DFT results

## In6SbAs5 in P3m1
PBE+D3(BJ) results
remark: doubtful: it includes the strain energy of another functional's geometry
formation energy: -0.14 eV per atom

## ordered W0.5Mo0.5S2, two-dimensional crystal
PBE+SOC results
remark: doubtful: it includes the strain energy of another functional's geometry
formation energy: -0.66 eV per atom

## TaSi4C3Ge2 in #160
PET-OMat-S (machine-learned potential) results
remark: doubtful: it includes the strain energy of another functional's geometry
formation energy: 0.10 eV per atom

## HfTiSi2 in P21/m
PBE results
formation energy: -0.79 eV per atom